HfZr2GeO8 in Cmmm by DD-PBE0 => computed smallest direct gap 4.265 eV
Cs2MgPb in Cmcm by SOGGA => lowest optical phonon at the zone centre (negative if imaginary) 31.06 cm⁻¹
Al2In3Sb3As2 in Cm, at 0.5 GPa by r²SCAN => volume 29.6 Å³ per atom
ZnNi5 in Cmmm by PBEsol => net magnetic moment 0.32 μB per atom
Co5Pd4Ni in P3m1, -2% uniaxial strain along [1-100] by PET-OMat-S (machine-learned potential) => energy relative to the unstrained cell 3.437 meV/atom, uniaxial stress, positive in tension -4.283 GPa
AuCuCs2Cl2Br4 in I4/mmm, -2% uniaxial strain along [100] by PBEsol => energy relative to the unstrained cell 0.819 meV/atom, uniaxial stress, positive in tension -0.425 GPa
TiRuBr6 in P-31m, +0.5% biaxial strain in the (0001) plane by LDA => computed smallest direct gap 0.597 eV
HgMnCl2 in C2/m by HLE17 => net magnetic moment 0.00 μB per atom
bcc Ta, +3.38% shear strain between [001] and [110] by r²SCAN => mean distance to the nearest neighbour 2.816 Å, shortest distance from Ta to its first shell of neighbours 2.816 Å, longest distance from Ta to its first shell of neighbours 2.907 Å
Co2Pt3Mo3 in Pmm2, +4.5% shear strain between [001] and [100] by BLYP => net magnetic moment 0.35 μB per atom
ScAuBrI3 in P1 by optB88-vdW => computed smallest direct gap 2.338 eV
GaNiPdTi in F-43m by LAK => density of states within about 0.2 eV of the Fermi level 0.790 states/eV per atom, mean Fermi velocity 2.989 10⁵ m/s
YGaAl2N4 in C2/m by vdW-DF => computed band gap 1.99 eV
GeF4 in C2/c, +1% biaxial strain in the (010) plane by r²SCAN+D3(BJ) => computed smallest direct gap 6.632 eV
ZrWCr4 in Pmma by PET-OMat-S (machine-learned potential) (remark: without LO-TO splitting) => highest zone-center phonon frequency 381 cm⁻¹
Fe4Ti3 in I4/mmm by PBEsol (remark: doubtful) => formation energy -0.14 eV per atom